Relaxed structures from a DFT study of Zr substituting for Al at the Σ5 (210)[001] symmetric tilt grain boundary in CsCl-type NiAl; one Zr atom per 0.37 nm² of boundary, pulled along its normal at 0 K with the lateral lattice held, 88-site bicrystal 5.7 Å across at its narrowest with boundaries 14 Å apart

They can include metastable forms, forms that only their symmetry keeps from distorting, and reference structures, such as a clean host or a free molecule. Many lattices were held, and may come from another functional. Learned potentials proposed many of the starting structures, and made any amorphous part.

A periodic cell (42 Al, 44 Ni and 2 Zr atoms), relaxed in r2SCAN with the lattice held, which leaves a compressive stress of 1.8 GPa along z:
88
Lattice="5.7241 0 0 2.862 6.3997 0 0 0 28.8312" pbc="T T T"
Al 3.61 4.384 0.799
Al 6.404 4.382 0.802
Ni 5.006 6.236 1.551
Ni 7.869 6.187 1.638
Al 3.615 1.724 1.992
Al 6.397 1.725 1.99
Ni 2.146 3.589 2.599
Ni 5.004 3.673 2.716
Al 3.576 5.553 3.396
Al 6.435 5.553 3.396
Ni 2.143 1.107 3.964
Ni 5.007 1.118 3.967
Al 3.561 3 4.594
Al 6.449 3.003 4.591
Ni 5.004 4.897 5.266
Ni 7.868 4.895 5.276
Al 0.71 0.425 5.886
Al 3.576 0.427 5.885
Ni 2.139 2.339 6.493
Ni 5.01 2.334 6.475
Al 3.573 4.258 7.167
Al 6.437 4.26 7.167
Ni 5.006 6.185 7.799
Ni 7.866 6.187 7.819
Al 3.576 1.713 8.402
Al 6.435 1.709 8.416
Ni 2.141 3.626 9.07
Ni 5.008 3.624 9.065
Al 3.577 5.53 9.708
Al 6.434 5.526 9.726
Ni 2.163 1.07 10.31
Ni 4.987 1.069 10.31
Al 3.576 2.978 10.964
Al 6.436 2.986 10.975
Ni 4.998 4.857 11.672
Ni 7.876 4.856 11.669
Al 0.714 0.411 12.145
Al 3.574 0.367 12.248
Ni 2.153 2.27 12.81
Ni 4.997 2.269 12.806
Al 3.574 4.143 13.646
Zr 6.436 4.22 13.899
Ni 4.876 6.225 14.032
Ni 7.998 6.224 14.029
Al 2.178 2.018 15.218
Al 4.972 2.017 15.215
Ni 3.576 0.165 15.967
Ni 0.712 0.214 16.053
Al 2.185 4.675 16.405
Al 4.966 4.677 16.407
Ni 6.436 2.812 17.015
Ni 3.577 2.728 17.132
Al 2.146 0.848 17.812
Al 5.006 0.847 17.812
Ni 3.575 5.282 18.382
Ni 6.439 5.293 18.379
Al 2.132 3.398 19.007
Al 5.02 3.4 19.01
Ni 0.713 1.506 19.691
Ni 3.577 1.504 19.681
Al 5.005 5.974 20.3
Al 7.871 5.975 20.301
Ni 3.572 4.067 20.891
Ni 6.443 4.062 20.909
Al 2.145 2.14 21.582
Al 5.008 2.142 21.582
Ni 0.716 0.213 22.235
Ni 3.575 0.216 22.214
Al 2.147 4.691 22.832
Al 5.005 4.688 22.818
Ni 3.574 2.776 23.481
Ni 6.44 2.775 23.486
Al 2.147 0.875 24.142
Al 5.005 0.871 24.123
Ni 3.595 5.331 24.725
Ni 6.419 5.33 24.726
Al 2.145 3.415 25.391
Al 5.006 3.422 25.38
Ni 0.706 1.545 26.084
Ni 3.584 1.543 26.087
Al 7.868 5.989 26.56
Al 5.007 6.033 26.663
Ni 3.584 4.132 27.222
Ni 6.429 4.131 27.226
Al 5.007 2.257 28.061
Zr 2.146 2.18 28.314
Ni 0.583 0.177 28.445
Ni 3.706 0.175 28.447

A periodic cell (42 Al, 44 Ni and 2 Zr atoms), relaxed in r2SCAN with the lattice held, which leaves a tensile stress of 5.4 GPa along z:
88
Lattice="5.7241 0 0 2.862 6.3997 0 0 0 29.6961" pbc="T T T"
Al 3.608 4.284 0.838
Al 6.41 4.281 0.837
Ni 5.011 6.15 1.597
Ni 7.868 6.122 1.679
Al 3.606 1.653 2.081
Al 6.411 1.651 2.079
Ni 2.146 3.525 2.684
Ni 5.007 3.606 2.809
Al 3.572 5.5 3.496
Al 6.444 5.499 3.499
Ni 2.145 1.052 4.093
Ni 5.008 1.069 4.087
Al 3.56 2.966 4.738
Al 6.455 2.967 4.735
Ni 5.007 4.871 5.413
Ni 7.871 4.877 5.45
Al 0.714 0.407 6.062
Al 3.577 0.408 6.063
Ni 2.141 2.331 6.693
Ni 5.011 2.326 6.669
Al 3.579 4.259 7.381
Al 6.435 4.262 7.379
Ni 5.006 6.194 8.03
Ni 7.87 6.194 8.048
Al 3.577 1.731 8.65
Al 6.436 1.729 8.663
Ni 2.142 3.653 9.336
Ni 5.009 3.655 9.336
Al 3.578 5.569 9.996
Al 6.434 5.569 10.008
Ni 2.158 1.126 10.61
Ni 4.992 1.122 10.603
Al 3.575 3.035 11.294
Al 6.436 3.044 11.304
Ni 5.008 4.929 12.013
Ni 7.865 4.927 12.01
Al 0.713 0.482 12.484
Al 3.574 0.453 12.586
Ni 2.141 2.363 13.211
Ni 5.008 2.362 13.206
Al 3.574 4.254 14
Zr 6.436 4.34 14.32
Ni 4.871 6.356 14.431
Ni 8.001 6.356 14.432
Al 2.174 2.112 15.685
Al 4.976 2.11 15.686
Ni 3.573 0.244 16.444
Ni 0.715 0.271 16.527
Al 2.173 4.742 16.926
Al 4.978 4.741 16.929
Ni 6.437 2.868 17.532
Ni 3.577 2.787 17.657
Al 2.139 0.894 18.346
Al 5.012 0.894 18.344
Ni 3.576 5.324 18.935
Ni 6.439 5.341 18.942
Al 2.129 3.426 19.584
Al 5.024 3.427 19.586
Ni 0.713 1.517 20.299
Ni 3.577 1.522 20.262
Al 5.007 5.984 20.911
Al 7.87 5.985 20.91
Ni 3.574 4.067 21.517
Ni 6.442 4.061 21.542
Al 2.148 2.13 22.228
Al 5.005 2.133 22.229
Ni 0.714 0.198 22.897
Ni 3.578 0.199 22.878
Al 2.148 4.664 23.511
Al 5.006 4.661 23.499
Ni 3.574 2.737 24.185
Ni 6.441 2.74 24.184
Al 5.006 0.823 24.845
Al 2.149 0.823 24.856
Ni 3.592 5.271 25.452
Ni 6.425 5.267 25.459
Al 5.008 3.357 26.143
Al 2.147 3.348 26.153
Ni 0.718 1.465 26.858
Ni 3.576 1.463 26.861
Al 7.871 5.91 27.333
Al 5.009 5.939 27.434
Ni 3.576 4.03 28.055
Ni 6.442 4.028 28.059
Al 5.01 2.138 28.849
Zr 2.148 2.052 29.169
Ni 0.583 0.037 29.28
Ni 3.712 0.038 29.279

A periodic cell (42 Al, 44 Ni and 2 Zr atoms), relaxed in r2SCAN with the lattice held, which leaves a tensile stress of 10.6 GPa along z:
88
Lattice="5.7241 0 0 2.862 6.3997 0 0 0 30.561" pbc="T T T"
Al 3.6 4.159 0.878
Al 6.414 4.155 0.872
Ni 5.012 6.039 1.632
Ni 7.864 6.03 1.721
Al 0.697 1.553 2.179
Al 3.591 1.556 2.182
Ni 2.143 3.444 2.773
Ni 5.006 3.515 2.895
Al 3.566 5.427 3.595
Al 6.445 5.426 3.598
Ni 2.144 0.983 4.221
Ni 5.005 1.003 4.204
Al 3.556 2.923 4.885
Al 6.454 2.923 4.884
Ni 5.004 4.847 5.565
Ni 7.867 4.861 5.628
Al 0.712 0.398 6.239
Al 3.572 0.399 6.242
Ni 2.139 2.339 6.907
Ni 5.006 2.332 6.876
Al 3.578 4.273 7.593
Al 6.429 4.276 7.592
Ni 5.001 6.216 8.264
Ni 7.868 6.212 8.269
Al 3.575 1.761 8.899
Al 6.431 1.76 8.91
Ni 2.139 3.692 9.588
Ni 5.004 3.701 9.603
Al 3.572 5.628 10.285
Al 6.434 5.63 10.289
Ni 2.153 1.198 10.905
Ni 4.99 1.195 10.892
Al 3.571 3.123 11.624
Al 6.435 3.131 11.629
Ni 5.018 5.036 12.346
Ni 7.851 5.035 12.346
Al 0.709 0.594 12.824
Al 3.574 0.58 12.931
Ni 2.127 2.504 13.609
Ni 5.019 2.504 13.611
Al 3.573 4.407 14.338
Zr 6.437 4.506 14.749
Ni 1.999 0.129 14.826
Ni 5.149 0.131 14.832
Al 2.172 2.24 16.154
Al 4.985 2.238 16.159
Ni 3.573 0.357 16.914
Ni 0.721 0.365 17.001
Al 4.994 4.841 17.464
Al 7.888 4.843 17.46
Ni 6.442 2.952 18.055
Ni 3.579 2.881 18.176
Al 2.14 0.97 18.88
Al 5.019 0.969 18.876
Ni 3.58 5.393 19.486
Ni 6.442 5.413 19.503
Al 2.132 3.473 20.165
Al 5.029 3.474 20.167
Ni 3.581 1.55 20.845
Ni 0.718 1.535 20.91
Al 5.014 5.997 21.523
Al 7.872 5.998 21.521
Ni 3.578 4.063 22.157
Ni 6.447 4.057 22.189
Al 2.157 2.119 22.874
Al 5.006 2.122 22.875
Ni 0.718 0.184 23.55
Ni 3.584 0.18 23.546
Al 2.154 4.636 24.191
Al 5.01 4.634 24.18
Ni 3.58 2.694 24.884
Ni 6.446 2.705 24.87
Al 2.151 0.766 25.57
Al 5.013 0.768 25.566
Ni 3.594 5.201 26.173
Ni 6.432 5.198 26.185
Al 2.15 3.266 26.91
Al 5.013 3.273 26.905
Ni 0.734 1.361 27.628
Ni 3.567 1.359 27.626
Al 7.876 5.802 28.105
Al 5.011 5.816 28.212
Ni 3.565 3.892 28.892
Ni 6.458 3.891 28.89
Al 5.012 1.989 29.619
Zr 2.148 1.89 30.029
Ni 3.436 6.266 30.113
Ni 6.585 6.267 30.107

A periodic cell (42 Al, 44 Ni and 2 Zr atoms), relaxed in r2SCAN with the lattice held, which leaves a tensile stress of 14.8 GPa along z:
88
Lattice="5.7241 0 0 2.862 6.3997 0 0 0 31.426" pbc="T T T"
Al 3.597 4.055 0.923
Al 6.427 4.053 0.917
Ni 5.016 5.953 1.667
Ni 7.871 5.959 1.766
Al 0.714 1.478 2.292
Al 3.584 1.48 2.296
Ni 2.148 3.389 2.88
Ni 5.012 3.444 2.984
Al 3.572 5.374 3.695
Al 6.449 5.373 3.697
Ni 5.01 0.949 4.323
Ni 2.148 0.935 4.363
Al 3.563 2.894 5.039
Al 6.455 2.894 5.037
Ni 5.009 4.837 5.72
Ni 7.872 4.856 5.795
Al 0.717 0.404 6.421
Al 3.575 0.405 6.424
Ni 2.142 2.36 7.122
Ni 5.011 2.356 7.098
Al 3.583 4.303 7.805
Al 6.43 4.306 7.805
Ni 7.872 6.246 8.486
Ni 5.002 6.253 8.501
Al 3.578 1.806 9.15
Al 6.433 1.806 9.163
Ni 2.142 3.747 9.839
Ni 5.004 3.761 9.865
Al 3.57 5.703 10.572
Al 6.439 5.704 10.565
Ni 2.155 1.283 11.203
Ni 4.991 1.282 11.191
Al 3.571 3.226 11.949
Al 6.437 3.231 11.948
Ni 5.028 5.156 12.667
Ni 7.839 5.158 12.677
Al 0.708 0.719 13.165
Al 3.573 0.713 13.283
Ni 2.115 2.655 13.996
Ni 5.03 2.657 14.003
Al 3.572 4.57 14.661
Ni 1.992 0.299 15.214
Ni 5.153 0.299 15.22
Zr 6.436 4.663 15.184
Al 2.16 2.344 16.63
Al 4.991 2.342 16.637
Ni 3.572 0.444 17.38
Ni 0.717 0.438 17.48
Al 5.003 4.917 18.009
Al 7.873 4.919 18.005
Ni 6.44 3.008 18.594
Ni 3.576 2.952 18.697
Al 2.139 1.023 19.41
Al 5.015 1.022 19.408
Ni 3.578 5.446 20.036
Ni 6.44 5.46 20.076
Al 2.132 3.502 20.751
Al 5.024 3.502 20.752
Ni 3.579 1.558 21.433
Ni 0.716 1.539 21.508
Al 5.012 5.99 22.137
Al 7.871 5.991 22.133
Ni 3.577 4.039 22.811
Ni 6.445 4.036 22.835
Al 2.157 2.089 23.517
Al 5.004 2.092 23.518
Ni 0.716 0.15 24.199
Ni 3.585 0.142 24.214
Al 2.155 4.591 24.876
Al 5.01 4.59 24.863
Ni 3.583 2.636 25.576
Ni 6.446 2.65 25.551
Al 2.149 0.693 26.277
Al 5.018 0.694 26.285
Ni 3.597 5.115 26.904
Ni 6.432 5.114 26.915
Al 2.151 3.167 27.66
Al 5.017 3.171 27.661
Ni 0.749 1.24 28.39
Ni 3.559 1.242 28.379
Al 7.879 5.679 28.877
Al 5.015 5.685 28.995
Ni 3.558 3.742 29.715
Ni 6.472 3.743 29.708
Al 5.015 1.828 30.374
Zr 2.152 1.735 30.896
Ni 3.435 6.099 30.931
Ni 6.595 6.1 30.926

A periodic cell (42 Al, 44 Ni and 2 Zr atoms), relaxed in r2SCAN with the lattice held, which leaves a tensile stress of 18.1 GPa along z:
88
Lattice="5.7241 0 0 2.862 6.3997 0 0 0 32.2909" pbc="T T T"
Al 3.583 4.008 0.992
Al 6.441 4.005 0.987
Ni 5.013 5.925 1.699
Ni 7.873 5.935 1.831
Al 0.727 1.455 2.419
Al 3.574 1.456 2.423
Ni 2.15 3.389 3.018
Ni 5.013 3.422 3.08
Al 3.579 5.369 3.805
Al 6.446 5.368 3.805
Ni 2.15 0.939 4.524
Ni 5.012 0.938 4.454
Al 3.573 2.905 5.2
Al 6.451 2.905 5.198
Ni 5.013 4.863 5.881
Ni 7.873 4.88 5.958
Al 0.718 0.437 6.608
Al 3.581 0.439 6.612
Ni 2.146 2.401 7.327
Ni 5.014 2.403 7.323
Al 3.587 4.355 8.014
Al 6.435 4.358 8.016
Ni 5.005 6.312 8.736
Ni 7.878 6.303 8.704
Al 3.583 1.868 9.398
Al 6.437 1.869 9.413
Ni 2.15 3.819 10.088
Ni 5.007 3.831 10.115
Al 3.573 5.788 10.849
Al 6.445 5.787 10.829
Ni 2.163 1.372 11.493
Ni 4.993 1.374 11.491
Al 6.442 3.333 12.247
Al 3.574 3.332 12.258
Ni 5.039 5.276 12.964
Ni 7.835 5.281 12.984
Al 0.714 0.845 13.499
Al 3.576 0.835 13.633
Ni 2.11 2.804 14.35
Ni 5.045 2.806 14.355
Al 3.578 4.731 14.96
Ni 1.999 0.447 15.586
Ni 5.154 0.447 15.586
Zr 6.44 4.788 15.634
Al 2.152 2.392 17.133
Al 5.009 2.39 17.137
Ni 3.58 0.472 17.844
Ni 0.72 0.462 17.976
Al 5.019 4.942 18.569
Al 7.866 4.942 18.566
Ni 3.581 2.976 19.228
Ni 6.444 3.009 19.163
Al 2.148 1.03 19.95
Al 5.015 1.029 19.951
Ni 3.581 5.46 20.6
Ni 6.443 5.458 20.672
Al 2.143 3.493 21.344
Al 5.02 3.493 21.346
Ni 3.581 1.534 22.025
Ni 0.72 1.518 22.103
Al 5.013 5.959 22.758
Al 7.876 5.961 22.754
Ni 3.579 3.996 23.469
Ni 6.447 3.998 23.472
Al 2.159 2.041 24.161
Al 5.007 2.044 24.159
Ni 0.716 0.096 24.85
Ni 3.589 0.088 24.882
Al 5.011 4.531 25.543
Al 2.156 4.53 25.559
Ni 6.444 2.58 26.234
Ni 3.586 2.568 26.259
Al 2.148 0.612 26.974
Al 5.02 0.611 26.993
Ni 3.601 5.026 27.634
Ni 6.43 5.027 27.64
Al 2.152 3.066 28.392
Al 5.019 3.068 28.402
Ni 0.758 1.118 29.126
Ni 3.555 1.123 29.108
Al 7.88 5.555 29.644
Al 5.018 5.564 29.779
Ni 3.549 3.593 30.501
Ni 6.484 3.595 30.493
Al 5.016 1.669 31.104
Ni 3.44 5.952 31.732
Ni 6.595 5.952 31.732
Zr 2.153 1.611 31.779

A periodic cell (42 Al, 44 Ni and 2 Zr atoms), relaxed in r2SCAN with the lattice held, which leaves a tensile stress of 13.1 GPa along z:
88
Lattice="5.7241 0 0 2.862 6.3997 0 0 0 34.0208" pbc="T T T"
Al 5.727 5.469 1.411
Al 2.864 5.584 1.369
Ni 1.472 0.814 2.558
Ni 4.255 0.815 2.557
Al 5.726 2.738 3.034
Al 2.863 2.771 3.019
Ni 4.306 4.707 3.548
Ni 7.145 4.708 3.548
Al 5.726 0.231 4.413
Al 2.864 0.231 4.451
Ni 1.433 2.201 5.105
Ni 4.293 2.201 5.105
Al 2.863 4.14 5.683
Al 5.725 4.138 5.69
Ni 4.289 6.055 6.431
Ni 7.161 6.055 6.431
Al 2.863 1.611 7.117
Al 5.725 1.612 7.112
Ni 4.295 3.557 7.748
Ni 7.155 3.557 7.748
Al 5.725 5.502 8.447
Al 2.863 5.5 8.452
Ni 1.428 1.056 9.153
Ni 4.298 1.056 9.154
Al 2.863 2.987 9.812
Al 5.725 2.986 9.828
Ni 4.297 4.93 10.454
Ni 7.152 4.93 10.454
Al 2.862 0.47 11.171
Al 5.724 0.483 11.194
Ni 1.449 2.394 11.909
Ni 4.276 2.394 11.908
Al 2.862 4.397 12.437
Al 5.724 4.379 12.488
Ni 4.331 6.331 13.23
Ni 7.118 6.331 13.229
Al 5.724 1.861 14.032
Al 2.863 1.785 14.137
Ni 4.25 3.811 14.341
Ni 7.198 3.811 14.341
Al 2.862 5.691 15.13
Zr 5.724 5.503 15.739
Ni 1.352 1.119 16.141
Ni 4.373 1.119 16.142
Al 5.73 0.803 18.391
Al 2.868 0.909 18.432
Ni 4.334 5.585 19.606
Ni 7.127 5.585 19.607
Al 5.731 3.629 20.066
Al 2.869 3.658 20.076
Ni 1.45 1.689 20.587
Ni 4.289 1.689 20.586
Al 2.869 6.168 21.463
Al 5.731 6.168 21.497
Ni 4.301 4.198 22.15
Ni 7.162 4.199 22.151
Al 2.87 2.26 22.73
Al 5.731 2.258 22.723
Ni 1.434 0.345 23.478
Ni 4.305 0.344 23.478
Al 2.87 4.788 24.157
Al 5.732 4.789 24.161
Ni 1.44 2.843 24.786
Ni 4.3 2.842 24.785
Al 2.87 0.899 25.492
Al 5.732 0.901 25.496
Ni 4.297 5.344 26.199
Ni 7.167 5.345 26.198
Al 5.732 3.413 26.85
Al 2.87 3.414 26.866
Ni 1.442 1.471 27.498
Ni 4.298 1.471 27.498
Al 2.87 5.919 28.237
Al 5.732 5.931 28.213
Ni 4.318 4.005 28.941
Ni 7.145 4.006 28.941
Al 2.87 2.023 29.528
Al 5.732 2.006 29.481
Ni 1.477 0.073 30.27
Ni 4.263 0.073 30.27
Al 2.87 4.542 31.055
Al 5.731 4.614 31.158
Ni 1.401 2.591 31.385
Ni 4.338 2.59 31.384
Al 5.732 0.71 32.167
Zr 2.87 0.9 32.799
Ni 4.224 5.27 33.154
Ni 7.239 5.271 33.154

A periodic cell (42 Al, 44 Ni and 2 Zr atoms), relaxed in r2SCAN with the lattice held, which leaves a tensile stress of 18.8 GPa along z:
88
Lattice="5.7241 0 0 2.862 6.3997 0 0 0 32.7234" pbc="T T T"
Al 3.571 4.042 1.097
Al 6.455 4.039 1.093
Ni 5.014 5.979 1.711
Ni 7.875 5.984 1.894
Al 0.738 1.51 2.506
Al 3.565 1.511 2.509
Ni 2.151 3.46 3.168
Ni 5.014 3.469 3.167
Al 3.588 5.437 3.882
Al 6.438 5.436 3.88
Ni 5.013 0.998 4.537
Ni 2.151 1.015 4.637
Al 3.582 2.976 5.308
Al 6.443 2.976 5.306
Ni 5.014 4.947 5.985
Ni 7.873 4.955 6.033
Al 0.713 0.514 6.713
Al 3.585 0.516 6.719
Ni 2.146 2.476 7.432
Ni 5.014 2.484 7.448
Al 3.583 4.436 8.116
Al 6.438 4.44 8.122
Ni 5.003 6.392 8.844
Ni 7.879 6.387 8.82
Al 3.58 1.95 9.52
Al 6.439 1.953 9.54
Ni 2.152 3.906 10.205
Ni 5.003 3.914 10.223
Al 6.443 5.876 10.941
Al 3.573 5.881 10.973
Ni 2.167 1.46 11.638
Ni 4.986 1.46 11.638
Al 3.574 3.431 12.379
Al 6.44 3.428 12.36
Ni 5.042 5.384 13.081
Ni 7.829 5.389 13.099
Al 0.713 0.951 13.659
Al 3.574 0.935 13.804
Ni 2.104 2.928 14.447
Ni 5.047 2.93 14.447
Al 3.576 4.856 15.07
Ni 2.015 0.545 15.756
Ni 5.134 0.545 15.754
Zr 6.438 4.846 15.884
Al 2.141 2.358 17.452
Al 5.025 2.355 17.457
Ni 3.582 0.417 18.072
Ni 0.722 0.413 18.254
Al 5.032 4.886 18.869
Al 7.858 4.887 18.866
Ni 3.583 2.928 19.527
Ni 6.446 2.937 19.527
Al 2.158 0.962 20.24
Al 5.009 0.961 20.242
Ni 3.583 5.4 20.897
Ni 6.446 5.383 20.997
Al 2.153 3.422 21.666
Al 5.014 3.422 21.667
Ni 3.583 1.452 22.343
Ni 0.723 1.444 22.392
Al 5.011 5.883 23.079
Al 7.883 5.885 23.073
Ni 3.581 3.915 23.807
Ni 6.449 3.923 23.791
Al 2.157 1.959 24.481
Al 5.012 1.963 24.476
Ni 0.716 0.013 25.18
Ni 3.592 0.007 25.204
Al 2.156 4.445 25.899
Al 5.015 4.449 25.88
Ni 3.592 2.484 26.583
Ni 6.443 2.492 26.566
Al 2.152 0.521 27.301
Al 5.022 0.516 27.333
Ni 3.608 4.935 27.998
Ni 6.427 4.936 27.998
Al 2.154 2.968 28.72
Al 5.021 2.965 28.739
Ni 3.553 1.01 29.44
Ni 0.765 1.005 29.458
Al 7.881 5.444 30.02
Al 5.021 5.46 30.164
Ni 3.547 3.463 30.808
Ni 6.49 3.465 30.808
Al 5.019 1.537 31.43
Ni 3.462 5.849 32.114
Ni 6.579 5.848 32.116
Zr 2.156 1.548 32.247

A periodic cell (42 Al, 44 Ni and 2 Zr atoms), relaxed in r2SCAN with the lattice held, which leaves a tensile stress of 17.2 GPa along z:
88
Lattice="5.7241 0 0 2.862 6.3997 0 0 0 32.9396" pbc="T T T"
Al 3.552 4.276 1.311
Al 6.459 4.27 1.31
Ni 5.009 6.224 1.717
Ni 7.867 6.213 1.994
Al 3.545 1.738 2.616
Al 6.47 1.736 2.615
Ni 5.007 3.678 3.306
Ni 2.144 3.7 3.372
Al 3.59 5.676 3.979
Al 6.421 5.676 3.976
Ni 5.005 1.219 4.643
Ni 2.144 1.256 4.763
Al 3.584 3.192 5.428
Al 6.426 3.192 5.426
Ni 5.006 5.167 6.069
Ni 7.866 5.162 6.083
Al 0.702 0.712 6.8
Al 3.582 0.713 6.807
Ni 2.138 2.661 7.514
Ni 5.007 2.673 7.538
Al 3.573 4.624 8.172
Al 6.433 4.629 8.177
Ni 2.132 0.172 8.907
Ni 5.011 0.169 8.89
Al 3.571 2.122 9.587
Al 6.432 2.125 9.607
Ni 2.145 4.077 10.233
Ni 4.995 4.083 10.247
Al 3.565 6.045 11.013
Al 6.435 6.037 10.977
Ni 2.161 1.603 11.696
Ni 4.977 1.605 11.699
Al 6.433 3.577 12.347
Al 3.565 3.586 12.361
Ni 5.033 5.536 13.087
Ni 7.822 5.541 13.108
Al 0.706 1.093 13.733
Al 3.566 1.067 13.857
Ni 2.107 3.076 14.359
Ni 5.03 3.078 14.354
Al 3.569 4.99 15.059
Ni 2.057 0.603 15.807
Ni 5.076 0.602 15.803
Zr 6.432 4.847 15.981
Al 2.137 2.147 17.739
Al 5.043 2.141 17.743
Ni 3.587 0.193 18.182
Ni 0.729 0.195 18.424
Al 2.129 4.669 19.052
Al 5.049 4.667 19.053
Ni 3.589 2.724 19.745
Ni 6.453 2.706 19.808
Al 2.174 0.729 20.412
Al 5.008 0.729 20.415
Ni 3.592 5.181 21.08
Ni 6.452 5.148 21.194
Al 2.17 3.208 21.864
Al 5.013 3.207 21.866
Ni 0.732 1.234 22.523
Ni 3.591 1.23 22.507
Al 5.015 5.681 23.244
Al 7.895 5.683 23.237
Ni 3.59 3.72 23.978
Ni 6.458 3.731 23.955
Al 2.164 1.762 24.618
Al 5.024 1.767 24.611
Ni 3.586 6.219 25.328
Ni 6.465 6.217 25.344
Al 2.165 4.262 26.049
Al 5.025 4.266 26.029
Ni 3.603 2.303 26.689
Ni 6.451 2.309 26.675
Al 2.161 0.345 27.415
Al 5.031 0.335 27.454
Ni 3.62 4.775 28.146
Ni 6.435 4.777 28.142
Al 2.164 2.799 28.788
Al 5.032 2.79 28.803
Ni 0.775 0.828 29.545
Ni 3.563 0.834 29.523
Al 7.891 5.277 30.187
Al 5.031 5.305 30.313
Ni 3.566 3.287 30.794
Ni 6.491 3.29 30.799
Al 5.028 1.374 31.498
Ni 3.524 5.767 32.264
Ni 6.538 5.765 32.269
Zr 2.166 1.524 32.44

A periodic cell (42 Al, 44 Ni and 2 Zr atoms), relaxed in PBEsol with the lattice held, which leaves a compressive stress of 1.4 GPa along z:
88
Lattice="5.7258 0 0 2.8629 6.4016 0 0 0 28.8398" pbc="T T T"
Al 3.608 4.4 0.781
Al 6.411 4.399 0.784
Ni 5.009 6.248 1.545
Ni 7.874 6.197 1.639
Al 3.617 1.733 1.977
Al 6.402 1.735 1.976
Ni 2.148 3.6 2.586
Ni 5.007 3.681 2.702
Al 3.581 5.561 3.394
Al 6.438 5.561 3.394
Ni 2.145 1.117 3.955
Ni 5.011 1.126 3.961
Al 3.565 3.009 4.585
Al 6.454 3.011 4.582
Ni 5.008 4.902 5.264
Ni 7.873 4.903 5.277
Al 0.713 0.433 5.883
Al 3.579 0.435 5.881
Ni 2.141 2.349 6.489
Ni 5.014 2.343 6.47
Al 3.577 4.268 7.167
Al 6.441 4.27 7.167
Ni 5.01 6.196 7.801
Ni 7.871 6.198 7.822
Al 3.579 1.723 8.402
Al 6.439 1.719 8.418
Ni 2.143 3.638 9.072
Ni 5.012 3.636 9.066
Al 3.58 5.543 9.715
Al 6.438 5.539 9.733
Ni 2.167 1.082 10.318
Ni 4.987 1.08 10.317
Al 3.578 2.993 10.964
Al 6.439 3.001 10.977
Ni 5.004 4.871 11.681
Ni 7.876 4.869 11.677
Al 0.715 0.423 12.158
Al 3.577 0.376 12.273
Ni 2.152 2.282 12.806
Ni 5.002 2.282 12.801
Al 3.576 4.141 13.642
Zr 6.438 4.217 13.895
Ni 4.874 6.211 14.041
Ni 8.005 6.208 14.039
Al 2.175 2.007 15.204
Al 4.978 2.006 15.201
Ni 3.577 0.158 15.964
Ni 0.713 0.209 16.06
Al 2.184 4.67 16.396
Al 4.97 4.672 16.398
Ni 6.438 2.805 17.007
Ni 3.579 2.725 17.122
Al 2.148 0.845 17.814
Al 5.005 0.844 17.814
Ni 3.576 5.28 18.38
Ni 6.441 5.29 18.375
Al 2.133 3.395 19.002
Al 5.022 3.397 19.006
Ni 0.713 1.503 19.697
Ni 3.578 1.504 19.684
Al 5.007 5.971 20.302
Al 7.873 5.973 20.303
Ni 3.572 4.063 20.89
Ni 6.445 4.057 20.909
Al 2.146 2.136 21.587
Al 5.009 2.138 21.587
Ni 0.715 0.208 22.242
Ni 3.577 0.21 22.221
Al 2.147 4.687 22.839
Al 5.007 4.683 22.822
Ni 3.574 2.771 23.486
Ni 6.443 2.768 23.492
Al 5.006 0.863 24.135
Al 2.149 0.867 24.153
Ni 3.599 5.326 24.737
Ni 6.419 5.325 24.738
Al 2.147 3.406 25.397
Al 5.008 3.413 25.384
Ni 0.71 1.537 26.097
Ni 3.583 1.535 26.1
Al 7.871 5.983 26.579
Al 5.01 6.03 26.693
Ni 3.585 4.124 27.221
Ni 6.433 4.124 27.225
Al 5.01 2.265 28.062
Zr 2.148 2.19 28.315
Ni 0.582 0.198 28.459
Ni 3.712 0.196 28.462
